* N in an interstitial site of the (103) symmetric tilt grain boundary about [010] in C11b WSi2, one solute atom per 1.00 nm²: DFT (r2SCAN) (remark: not checked against measurements) Δ(2γ_int) per solute atom in the Rice-Wang model, solute in the as-cleaved position (negative = embrittling) -3.01 eV, change in work of separation per area, solute retained at the site exposed by cleavage -0.48 J m⁻², energy to move an interstitial solute from bulk WSi2 to the free surface, solute as found on cleavage (negative if bound) -4.52 eV